Computed values

InAuHf (space group F4̄3m); WC (remark: without LO-TO splitting); maximum zone-center phonon frequency (no LO-TO splitting) 163 cm-1
TiSc₂Te₄ (space group Cmmm); PET-OMat-S (machine-learned potential) (remark: without LO-TO splitting); maximum zone-center phonon frequency (no LO-TO splitting) 227 cm-1
SnCuNi₂ (space group I4/mmm), +2% biaxial (001) strain at constant perpendicular cell length; PBEsol (remark: without LO-TO splitting); maximum zone-center phonon frequency (no LO-TO splitting) 225 cm-1
Al₃Co₂Cu (space group P4/mmm), cell parameters taken from AgCo₂Al₃; PET-OMat-S (machine-learned potential) (remark: without LO-TO splitting); maximum zone-center phonon frequency (no LO-TO splitting) 313 cm-1
InZr₃B (space group Pm3̄m); PET-MAD-S 1.6 (machine-learned potential) (remark: without LO-TO splitting); maximum zone-center phonon frequency (no LO-TO splitting) 530 cm-1
Ga5As4Sb (space group R3m), on the lattice of In5As4Sb; PBEsol (remark: without LO-TO splitting); maximum zone-center phonon frequency (no LO-TO splitting) 197 cm-1
Na2GeTeO6 (space group R-3); HSE06 (remark: without LO-TO splitting); maximum zone-center phonon frequency (no LO-TO splitting) 865 cm-1
silver phosphate (Ag₃PO₄) (space group P3̄m1), uniaxially strained by -0.5% along [112̄0]; PBEsol (remark: without LO-TO splitting); maximum zone-center phonon frequency (no LO-TO splitting) 974 cm-1